{"compound": "bixbyite In2O3", "system": "yttrium-for-indium substitution (Y_{In}), charge +1, spin 1/2, on the In site with 6 O at a mean 2.19 Å, about C2 symmetry, nucleus: In with 6 O at 2.12 to 2.26 Å, 2.26 Å from the atom with the most spin, mean of 2 alike", "method": "PBEsol on HSE06 geometries", "remark": "the isotropic part lacks core polarization", "A_iso(¹¹⁵In) [MHz]": -44.8, "axial hyperfine parameter b for indium-115 (with A∥ = a + 2b) [MHz]": -1.11}
{"compound": "2H-MoSe2", "space_group": "P63/mmc", "system": "O on Se's site", "method": "r2SCAN+rVV10", "QTAIM charge of the O atom with the defect in the 0 charge state [e]": -1.08}
{"compound": "the reaction Ir(acac)(CO)2(g) + 2 AlI3(g) → IrAl(s) + Al(acac)I2(g) + 2 CO(g) + 2 I2(g)", "system": "acac: acetylacetonate", "method": "r2SCAN+rVV10//rev-vdW-DF2", "remark": "this method missed its lab check, putting depositions too far uphill", "ΔEel for the reaction [eV]": 0.84, "thermodynamic driving force as ΔG of reaction at 200 °C, each gas at 1 bar [eV]": -0.38, "thermodynamic driving force as ΔG of reaction at 300 °C, each gas at 1 bar [eV]": -0.61, "thermodynamic driving force as ΔG of reaction at 400 °C, each gas at 1 bar [eV]": -0.83}
{"compound": "amorphous InGaZnO4 with 6.9 OH groups per square nanometer", "system": "reaction O-SiH2(NHtBu)* + H2O → O-SiH2(OH)* + tBuNH2 (co-reactant's ligand exchange; following O-H* + SiH2(NHtBu)2 → O-SiH2(NHtBu)* + tBuNH2; the grafted Si is bonded to one O of the surface), 1.16 nm² surface cell", "method": "r2SCAN+rVV10", "remark": "this method missed its lab check on barriers; one patch of a glass that a learned potential made", "activation energy from the adsorbed state [eV]": 0.45, "TS energy vs. separated reactants [eV]": -0.26, "reverse barrier height with respect to the products in their adsorbed state [eV]": 0.77, "overall energy barrier including desorption (largest rise from any state to a later one) [eV]": 0.61}
{"compound": "gas-phase dissociative ionization e⁻ + Si(allyl)Cl3 → Si(allyl)Cl2 + Cl⁺ + 2 e⁻", "method": "r2SCAN-D4//ωB97X-D3(BJ)", "remark": "not checked against measurements", "thermodynamic threshold (T = 0 K) [eV]": 17.67}
{"compound": "an O vacancy near the interface of amorphous HfO2 on amorphous In3GaZn2O8", "system": "6.4 Å into the amorphous In3GaZn2O8 from interface 1, at a site bonded to 1 Ga + 2 In + 1 Zn", "method": "HSE06", "remark": "one site in one model; this method missed its lab check", "69Ga isotropic hyperfine interaction at the main spin-bearing atom, charge state +1 [MHz]": 2152.7}
{"compound": "ethanol adsorbed on clean Cu(111)", "system": "intact molecule, surface coverage 1.14 nm^-2", "method": "rev-vdW-DF2", "shortest bond from adsorbate O to surface Cu [Å]": 2.21}
{"compound": "aqueous C3H8NO2⁺", "system": "singlet, protonated at amine N and carboxyl O; ligand, in any protonation state: L-alaninate", "method": "B3LYP-D4/C-PCM with no outer waters", "highest ν_harm [cm-1]": 3688}
{"compound": "amorphous In-Ga-Zn-O (In:Ga:Zn = 1:3:2)", "system": "Zn atom (bonded to 5 O; 3.80 Å from the defect) at interstitial H (charge +1; as a hydroxyl; nearest metals Zn at 2.4 Å, Zn at 2.5 Å, In at 2.6 Å, Zn at 2.7 Å and Zn at 3.0 Å)", "method": "HSE06 on r2SCAN geometries", "remark": "such values missed their lab check; a learned potential made the glass", "⁶⁷Zn quadrupolar coupling constant C_Q [MHz]": 21.1}
{"compound": "rutile SnO2", "space_group": "P42/mnm, No. 136", "system": "tin vacancy (V_{Sn}), charge -2, spin 1, about Ci symmetry, nucleus: O with 2 Sn at 2.07 to 2.10 Å, with the most spin, mean of 2 alike", "method": "DD-PBE0 on HSE06 geometries", "remark": "this charge is never the stable one", "isotropic ¹⁷O HFCC [MHz]": -25.2, "b(¹⁷O) in A∥ = a + 2b [MHz]": -67.0, "¹⁷O quadrupolar coupling constant CQ [MHz]": -14.3, "local spin population from Voronoi analysis [electrons]": 0.915}
{"compound": "bare W(110)", "system": "reaction MoCl5 → MoCl4* + Cl* at a full inhibitor layer of (dimethylamino)dimethyl(octyl)silane (bound by SiMe2(nOct)(NMe2) → SiC11H26N* + CH3*; 1.3 per nm²), less one molecule per cell,, 1.48 nm² cell, gas at 10 Pa", "method": "transition-state theory on r2SCAN+rVV10", "remark": "not checked against measurements; from a constrained structure, not a true saddle; other bonds change too; the inhibitors move aside, over an unknown barrier; with estimated vibrations", "Arrhenius activation energy of the reaction from the adsorbed state at 400 °C [eV]": 0.52, "log10 A (s⁻¹), reaction from the adsorbed state, 400 °C": 13.2, "common logarithm of the forward reaction rate coefficient (per second, from the adsorbed state) at 400 °C": 9.3, "lg(k_rev/s⁻¹), T = 400 °C": 7.5, "log10 of the gross forward rate per site in s⁻¹ at 400 °C, not corrected for the reverse reaction": 4.1}
{"compound": "AlH3(N(CH3)3)* on Rh(111)", "method": "rev-vdW-DF2", "ΔZPE of adsorption [eV]": 0.02, "net Bader charge of the adsorbate [e]": 1.17, "ΔΦ_ads at an area of 1.01 nm² per adsorbate [eV]": -2.50, "highest harmonic wavenumber of the adsorbate [cm-1]": 3044}
{"compound": "single O vacancy in the near-interface region of an amorphous Al2O3/(-201)-oriented β-Ga2O3 structure", "system": "1.1 Å into the a-Al2O3 from interface 1", "method": "HSE06", "remark": "one site in one model; shallow levels aren't counted; a lower structure may be missing", "stable charge with the Fermi level at the VBM of β-Ga2O3 [e]": 2, "stable charge with the Fermi level at the CBM of β-Ga2O3 [e]": 0.00}
{"compound": "amorphous In-Zn-O with In:Zn = 2:1", "system": "In atom (bonded to 5 O; to 6 O without the defect; 3.55 Å from the defect) at interstitial H (charge +1; as a hydroxyl; nearest metals In at 2.4 Å, In at 2.7 Å, In at 2.8 Å, In at 2.9 Å and In at 3.3 Å)", "method": "HSE06 on r2SCAN geometries", "remark": "such values missed their lab check, which had only other elements; a learned potential made the glass", "C_Q(¹¹⁵In) [MHz]": -233}
{"compound": "densified vitreous SiO2", "system": "one CO molecule, transition state with closest guest–host pair C···O at 2.41 Å, in one cell's bottleneck, bounded by a ring of 7 Si plus 7 O and centred 2.03 Å from the nearest atom of the glass without the guest", "method": "r2SCAN+rVV10", "remark": "the glass is a bond-switching model", "ω_harm of the guest (highest mode, fixed host) [cm-1]": 2120, "harmonic vibrational frequency of the guest's 2nd highest mode with the glass atoms frozen [cm-1]": 350, "harmonic wavenumber ν̃ of the 3rd highest guest mode in a rigid glass matrix [cm-1]": 320, "4th highest harmonic frequency of the guest (host atoms fixed) [cm-1]": 250, "5th highest harmonic frequency of the guest (host atoms fixed) [cm-1]": 230}
{"compound": "Cs adatom on free-standing graphene with a 21.8° tilt grain boundary of pentagon-heptagon pairs", "method": "rev-vdW-DF2 on r2SCAN+rVV10 geometries", "remark": "not checked against measurements; assumes that the spin changes freely", "barrier to cross the sheet from its landing position [eV]": 15.44}
{"compound": "amorphous In-Ga-Zn-O (In:Ga:Zn = 2:3:1)", "system": "O atom (neighbours In at 2.10 Å (which has 5 O), In at 2.13 Å (5 O), In at 2.22 Å (6 O), In at 2.31 Å (6 O)), defect-free, melt-quenched sample 2", "method": "r2SCAN ΔSCF", "remark": "not checked against measurements; a learned potential made the glass", "ΔBE(O 1s) relative to the O mean in the defect-free film [eV]": -0.12}
{"compound": "N in place of O at the 180° domain wall on (010) in polar orthorhombic (Pca21) HfO2", "system": "with the tetragonal pattern reversed and the polar layers in register, which is locally Pbca, charge -1, defect at (0.25, 0.75, 0.25) of the non-polar parent's cell, 3-fold O site, one defect per 53 Å² of wall, wall moving with oxygen staying in its cation tetrahedron", "method": "r2SCAN+rVV10", "remark": "not checked against measurements; uncorrected for its images' field, which can attract the wall", "Ea for the wall step through the defect, easier direction [eV]": 1.985, "Ea for the wall step through the defect, harder direction [eV]": 2.030, "overall barrier to wall passage through the defect, lower-barrier direction [eV]": 2.333, "overall migration barrier of the domain wall past the defect in the harder direction [eV]": 2.376}
{"compound": "Sc adatom defect in free-standing monolayer WS2 (2H phase)", "method": "HSE06", "remark": "such values missed their lab check", "acceptor ionization energy (0/1-) [eV]": 2.61, "(0/1-) acceptor level below the conduction band [eV]": -0.25, "ε(0/-1) vs. vacuum [eV]": -3.50}
{"compound": "amorphous In-Ga-Zn oxide (In:Ga:Zn = 3:1:1)", "system": "Zn atom (neighbours O at 1.93, 2.08, 2.12 and 2.12 Å; H at 1.78 Å; nearest metal In at 3.08 Å; 1.78 Å from the defect) at an O vacancy holding two H (charge 0; as two H on metals; the missing O was bonded to 2 In and 2 Zn; nearest metals Zn at 1.9 Å, In at 2.2 Å, Zn at 2.5 Å, In at 2.5 Å and Zn at 3.0 Å)", "method": "HSE06 ΔSCF on r2SCAN geometries", "remark": "not checked against measurements; a learned potential made the glass", "ΔBE(Zn 2p) relative to the Zn mean in the defect-free film [eV]": 0.51}
{"compound": "V_O near the a-Al2O3/a-InGaZnO4 interface", "system": "1.4 Å into the amorphous Al2O3 from interface 2, total charge +1, reaction: H in the O vacancy → the vacancy + H on a nearby anion", "method": "HISS + transition-state theory with a kT/h prefactor", "remark": "one path at one site in one model; may include a change elsewhere in the stack; more than one step, with one saddle converged; not checked against measurements", "log10 of the zero-point-energy-corrected forward reaction frequency in Hz (s⁻¹) at 125 °C": -17.9, "log10 of the zero-point-energy-corrected forward reaction frequency in Hz (s⁻¹) at 400 °C": -5.1}
{"compound": "free pair of neutral niobium and indium atoms", "system": "lowest state found, head-on (180° c.m. scattering), c.m. energies", "method": "scalar-relativistic Hartree-Fock", "remark": "not checked against measurements", "minimum approach distance at an energy of 1000 eV [Å]": 0.699, "minimum approach distance at an energy of 3000 eV [Å]": 0.4948}
{"compound": "Pca2₁ Hf0.25Zr0.75O2 with 6.25% Ge on the cation sites", "system": "stress-free, Zr23Hf7Ge2O64 SQS supercell, one configuration", "method": "r2SCAN+rVV10", "ECN of Ge": 5.5, "mean bond length around Ge [Å]": 1.914, "ECN of Zr": 6.5, "mean bond length around Zr [Å]": 2.136, "ECN of Hf": 6.5, "mean bond length around Hf [Å]": 2.119}
{"compound": "rock-salt TiC", "system": "carbon vacancy (V_{C})", "method": "PBEsol", "remark": "not checked against measurements", "elastic dipole P, with Pij = P δij (positive for expansion of the host) [eV]": 1.0}